| crystal | system | method | remark | per-cell infrared absorption intensity for light polarized normal to the surface [km/mol] |
|---|---|---|---|---|
| SiO$_2$(101) (α-cristobalite, 4.9 single silanols/nm²) | band of the symmetric C-H stretch of CH2 bonded to C and Ru (2 modes per cell) at the reacting site after the step O-H* + Ru(EtCp)(dmpd) → O-Ru(dmpd)* + EtCpH (dmpd = 2,4-dimethylpentadienyl), 1.6 nm² cell | GGA-PBEsol | not checked against measurements; the product may have lower forms | 1.0 |